Calculations on a surface W atom (bonded to 10 W, and to O of the adsorbate; 0.1 Å above the adsorbate-free surface's top heavy atom; one of 2 alike) beside intact adsorbed hexafluoroacetylacetone (enol) on bare W(110) (coverage 0.88 per nm²) with r2SCAN ΔSCF on r2SCAN+rVV10 geometries (remark: its lab check passed, but had no case like this) yield a W 4f7/2 core-electron binding energy (CEBE) from EF on a scale anchored to one measured line of 31.38 eV, a W 4f7/2 chemical shift referenced to the substrate's own W 4f7/2 line of -0.01 eV, an initial-state contribution to the W 4f7/2 core-level shift relative to the substrate peak of 0.18 eV and a W 4f7/2 core-level shift from the substrate line (final-state part only) of -0.19 eV. With r2SCAN+rVV10, we obtain for the reaction In (adatom) + Sb (top layer) → In (top layer) + Sb (adatom) (an adatom's exchange into the top layer) on clean 2×1 Si(001) with all top-layer sites occupied by antimony (lateral cell area of 2.36 nm²) (remark: not checked against measurements; its electronic state is in doubt) an E_rxn of 1.03 eV and a reaction energy to the product, at the best site found of 0.58 eV. With ωB97M-V//ωB97X-D3(BJ), we obtain for the gas-phase dissociative ionization e⁻ + SbH2(NHMe) → SbH(NHMe)⁺ + H + 2 e⁻ (remark: not checked against measurements) a thermodynamic threshold (T = 0 K) of 9.66 eV. With LDA on PBEsol geometries, we obtain for randomly placed Si atoms on Ni sites in NiSi2 [Fm-3m] (12.1 per 100 lattice sites, or 36% of the Ni sites) (remark: the lattice partly rebuilt itself on relaxing; a cell changed shape, which a film might not allow) a density of states at the Fermi level of 0.31 states/(eV atom). With PBEsol ΔSCF on r2SCAN+rVV10 geometries, we obtain for a surface Al atom (bonded to 6 Ru and 3 Al, and to 2 C and Co of the adsorbate; 0.2 Å below the adsorbate-free surface's top heavy atom) beside intact adsorbed dicobalt hexacarbonyl tert-butylacetylene on clean (110) surface of RuAl (θ = 1.00 nm⁻²) (remark: its lab check passed, but had no case like this; its calibration, in a metal, may not carry over; at best metastable, as a reacted form is lower) an Al 2p3/2 core-electron binding energy (CEBE) from EF on a scale anchored to one measured line of 72.33 eV. With ωB97M-V//r2SCAN+rVV10, we obtain for the reaction Al(CH3COO)2* + CH3COOH(g) → Al(CH3COO)3* + H* (on O) at a top Al atom (originally bonded to 3 O) on a-Al2O3 surface, no adsorbates (A = 1.11 nm² per surface cell) (remark: not checked against measurements; one patch of a glass that a learned potential made) a ΔE_uptake of the ligand of -1.61 eV. Calculations on the reaction Si-O + H2S → Si-SH + H-O of one molecule with one Si-O bond in amorphous organosilicate dielectric (SiCOH) averaging 0.67 methyl groups per silicon atom (simulated as Si27C18O45H54) (cleavage of one 1.64 Å bond chosen for a low-lying product, between an attacked Si bonded to 3 O and 1 C and a leaving O bridging 2 Si at an angle of 134°) with r2SCAN+rVV10 (remark: this method missed its lab check on reaction energies; the glass is a bond-switching model; includes a lasting rearrangement of the glass) yield a ΔE_rxn (vs. free molecule + empty glass, negative = favourable) of 0.17 eV. Calculations on interstitial O near the a-SiO2/a-InGaZnO4 interface (0.4 Å into the amorphous InGaZnO4 from interface 2, bonded to 1 O + 1 Si at charge +1, bonded to 1 Si + 1 Zn at charge -2) with TASK (remark: one site in one model; one charge is only metastable; the glass itself may hold the carrier; the defect moves or rebonds away from this site; the same calculation in HSE06 missed its lab check) yield a thermodynamic transition level ε(+1/0) relative to the valence band maximum of amorphous InGaZnO4 of -0.09 eV. Calculations on a shorted capacitor of polar (Pca21) HfO2 (001) between C-ended TaC(111) electrodes (8 cation planes thick, rock-salt TaC strained to fit the film, single domain, polarization counted from cubic fluorite, planes counted from the interface that the polarization points away from) with r2SCAN+rVV10 (remark: not checked against measurements; an electrode reconstructed; an interface reacted) yield a layer-resolved density of states at EF for cation layer 1 of 0.045 per eV per cation, a layer-resolved density of states at EF for cation layer 2 of 0.0026 per eV per cation, a layer-resolved density of states at EF for cation layer 3 of 0.00012 per eV per cation, a layer-resolved density of states at EF for cation layer 4 of 9.9e-06 per eV per cation, a layer-resolved density of states at EF for cation layer 5 of 1.6e-05 per eV per cation and a layer-resolved density of states at EF for cation layer 6 of 0.00020 per eV per cation. Calculations on the reaction (O)2Zr(NMe2)2* + H2O → (O)2Zr(NMe2)(OH)* + HNMe2 (co-reactant's ligand exchange; following O-H* + Zr(NMe2)4 → O-Zr(NMe2)3* + HNMe2 and then O-H* + O-Zr(NMe2)3* → (O)2Zr(NMe2)2* + HNMe2; the grafted Zr is bonded to four O of the surface) on hydroxylated monoclinic ZrO2(-111) surface with a bridging OH density of 4.5 nm⁻² (lateral cell area of 1.33 nm²) with ωB97M-V//r2SCAN+rVV10 (remark: not checked against measurements) yield an E_ads of the unreacted molecule (negative = bound) of -1.41 eV, an E_rxn (separated products vs. separated reactants) of 0.10 eV, an energy of reaction from isolated reactants to isolated products, at the best site identified of -0.84 eV, an energy of the adsorbed products relative to the separated reactants, before desorption of -1.40 eV and a desorption energy E_des (gaseous product) of 1.50 eV. Calculations on an oxygen interstitial defect paired with a hydrogen interstitial defect in Si-I (charge +1, Cs symmetry, local vibrational mode: the 2nd highest of 4, shared by the defect's O and H) with r2SCAN yield a harmonic frequency of 1091 cm^-1, a harmonic vibrational frequency (64-site supercell, single k-point) of 1124 cm^-1 and a harmonic LVM frequency with the defect's ¹⁶O replaced by ¹⁸O of 1082 cm^-1. Calculations on an isolated Ge⁰–Cs⁰ atom pair (lowest state identified, atoms colliding head-on, vs. initial relative kinetic energy) with scalar-relativistic ωB97M-V (remark: not checked against measurements) yield a closest-approach distance at 1000 eV of 0.667 Å and a closest-approach distance at 3000 eV of 0.4706 Å. With r2SCAN+rVV10, we obtain for HBr on hydroxylated wz-ZnO(0001) with 5.6 nm⁻² bridging OH (coverage 0.92 per nm², reacted: split into Br (on Zn) and H (on O), 1 Br-H bond opened) (remark: not checked against measurements; the slab has an unscreened polarization field; other products may be lower) a reactive adsorption energy E_ads vs. gas-phase adsorbate (more negative = stronger binding) of -2.63 eV. With r2SCAN+rVV10, we obtain for the reaction [C6H5N]H* + MoO2Cl2 → [C6H5N]MoO2Cl* + HCl at a full inhibitor layer of aniline (bound by aniline → C6H6N* + ½ H2; 2.6 per nm²) on clean (110) surface of molybdenum (slab cell with a surface area of 1.54 nm²) (remark: not checked against measurements; the adsorbed precursor is ionized, so this holds only at about one per cell) a transition-state energy relative to the adsorbed state of 1.60 eV. With r2SCAN, we obtain for a nitrogen interstitial defect in cubic Ir [Fm-3m] (remark: not checked against measurements) a formation energy above that of the most favorable N site of 0.00 eV. Calculations on the polar Pca2₁ phase of Hf0.5Zr0.5O2 with 6.25 cat.% In and 6.25 cat.% Ta (zero external stress, one special quasi-random Hf14Zr14In2Ta2O64 cell, domain-wall-free switching with interchange of the spacer and polar layers) with r2SCAN+rVV10 (remark: not checked against measurements) yield an energy difference between the reversed and initial states at fixed dopant positions of 0.5 meV per formula unit and a c-axis spontaneous polarization, half the polarization change on switching of 53.7 μC/cm2. With HSE06 on r2SCAN geometries, we obtain for an O atom (bonded to 4 In at 2.11 to 2.22 Å) in amorphous In2O3 (defect-free, quenched sample 1) (remark: such values missed their lab check; a learned potential made the glass) a nuclear quadrupole coupling constant C_Q of ¹⁷O of 2.06 MHz. With PBEsol, we obtain for the band of the Si-O stretch of OH bonded to Si (mixed with the motion of the slab's own bonds; the higher in wavenumber of 2 such; one mode per cell) at the reacting site before the step O-H* + Si(nPr)Cl3 → O-Si(nPr)Cl2* + HCl on a-SiO2 with 4.1 surface OH sites per nm² (A_cell = 1.5 nm²) (remark: such values missed their lab check in r2SCAN+rVV10; one small patch, and a learned potential made the glass) a harmonic vibrational frequency of 944 cm^-1. Calculations on an O atom (bonded to 2 In and 2 Zn; 3.84 Å from the defect) at interstitial H (charge -1; as H on metal; nearest metals Zn at 1.7 Å, Zn at 1.8 Å, In at 2.1 Å, In at 3.1 Å and In at 3.3 Å) in amorphous InGaZnO_x (In/Ga/Zn molar ratio 2/1/1) with r2SCAN (remark: not checked against measurements; a learned potential made the glass; usually not the lowest form at this charge; without the cell's charged background, about 0.2 eV higher per unit of positive charge; with the core hole its sign may differ) yield an initial-state O 1s binding energy relative to the average for oxygen in the defect-free film of 0.28 eV and an initial-state O 1s core-level binding energy shift relative to the same atom in the defect-free structure of -0.01 eV. With HSE06 on r2SCAN geometries, we obtain for an O atom (bonded to 3 In and 1 Zn at 1.99 to 2.34 Å) in amorphous InGaZnO_x (In/Ga/Zn molar ratio 5/1/3) (quenched, defect-free, sample ID 4) (remark: such values missed their lab check; a learned potential made the glass) a nuclear quadrupole coupling constant C_Q of ¹⁷O of -2.02 MHz. Calculations on the gas-phase reaction Al(CH3CH(CH3)O)I2 → AlHI2 + CH3C(CH3)O with PBE0-D3(BJ) yield a magnitude of the imaginary vibrational wavenumber at the saddle point of 335 cm^-1, a carbon-hydrogen distance in the activated complex (bond being broken) of 1.978 Å, an aluminum-oxygen distance in the activated complex (bond being broken) of 1.852 Å and an aluminum-hydrogen distance in the activated complex (bond being formed) of 1.639 Å. Calculations on the gas-phase dissociative ionization e⁻ + GeHMe → GeH + CH3⁺ + 2 e⁻ with r2SCAN-D4//ωB97X-D3(BJ) (remark: not checked against measurements) yield a thermodynamic threshold (T = 0 K) of 12.66 eV. With r2SCAN+rVV10, we obtain for NaCl-type GaN with Sc substituting 16.7% of the cations (no applied stress, one SQS realization with cell contents Ga40Sc8N48) (remark: this method missed its lab check) an energy difference from the wurtzite phase, E − E_wurtzite of 610.6 meV per formula unit. Calculations on SiHI2(ads) → SiHI(ads) + I(ads) on Si-terminated tetragonal MoSi2(112) with r2SCAN+rVV10//rev-vdW-DF2 (remark: not checked against measurements) yield a reaction energy E_rxn, non-interacting separate adsorbates of -0.57 eV. With DD-PBE0 on HSE06 geometries, we obtain for a vacant gallium site paired with aluminum replacing gallium in monoclinic InGaZnO4 [P2/m] (Ga and Zn ordered in rows, charge -2, spin 1/2, about Cs symmetry, nucleus: Ga with 4 O at 1.80 to 1.94 Å, 4.09 Å from the atom with the most spin, mean of 2 alike) (remark: the isotropic part lacks core polarization) an isotropic hf interaction constant a of ⁶⁹Ga of -2.55 MHz and a ⁶⁹Ga anisotropic hyperfine parameter b (A∥ = a + 2b) of 0.20 MHz. With HSE06, we obtain for In on Ga's site next to a vacancy of Ga in β-Ga2O3 [C2/m] (in its lowest form at each charge) (remark: the supercell may bias an open shell's anisotropy; not checked against measurements) a linear strain dependence of the formation energy under in-plane biaxial tension on (001), defect charge -2, Fermi level pinned at the valence band edge of 5 meV/% and a dE^f/dε under [100] uniaxial tension, charge state -2, EF = EV of -87 meV/%. Calculations on cadmium replacing silicon in sinoite (Si2ON2) with DD-RSH-CAM (remark: a further charge may be stable; the carriers may be the host's own; a charge may not be stable) yield an upper limit of the stable charge-state range of 4 e. With RPBE//rev-vdW-DF2, we obtain for NH2NH* → NHNH* + H* on Ru(10-11) (remark: not checked against measurements) a reaction energy E_rxn, non-interacting separate adsorbates of -0.54 eV. Calculations on the mean line of the regular Si atoms inside the amorphous SiO2 in a stack of non-crystalline SiO2 on the (010) plane of beta-phase Ga2O3 with PBEsol ΔSCF on HSE06 geometries (remark: one small model of the interface) yield a core-level Si 2p binding energy (from the valence band maximum of β-Ga2O3, calibrated to one measured line) of 100.59 eV. Calculations on a hydrogen interstitial defect paired with a vacant nitrogen site in β-Si3N4 (charge -1, spin 1/2, on the N site with 3 Si at a mean 1.74 Å, about C1 symmetry, nucleus: N with 3 Si at 1.71 to 1.77 Å, 3.91 Å from the atom with the most spin) with HSE06 (remark: this charge is never the stable one) yield an isotropic part of the nitrogen-14 hyperfine tensor of 24.5 MHz, a nitrogen-14 anisotropic hyperfine parameter (A∥ − a)/2 of 1.91 MHz, a CQ(¹⁴N) of -2.49 MHz, a quadrupole asymmetry parameter of 0.16, an atomic spin population (Voronoi partitioning) of 0.042 electrons and a local s-channel spin population (PAW-sphere projection) of 0.008 electrons. Calculations on Zr5ZnSn3 [P63/mcm] (r2SCAN structure) with r2SCAN+SOC yield a ballistic conductance per unit area across the (0001) plane of 0.506 ×10¹⁵ S/m², a ballistic conductance per unit area across the (10-10) plane of 0.216 ×10¹⁵ S/m², a ballistic conductance per unit area across the (11-20) plane of 0.219 ×10¹⁵ S/m² and a ballistic conductance per unit area across the (10-11) plane of 0.435 ×10¹⁵ S/m². Calculations on an In atom (bonded to 5 O; 3.98 Å from the defect) at an O vacancy (charge 0; the missing O was bonded to 3 In; nearest metals In at 1.9 Å, In at 2.5 Å, In at 2.5 Å, In at 3.1 Å and In at 3.3 Å) in amorphous In-Zn-O with In:Zn = 5:1 with r2SCAN (remark: such values missed their lab check, which had only other elements; a learned potential made the glass; it may ionize in a larger cell) yield a nuclear quadrupole interaction constant C_Q(¹¹⁵In) of 119 MHz and a η (EFG) of 0.70.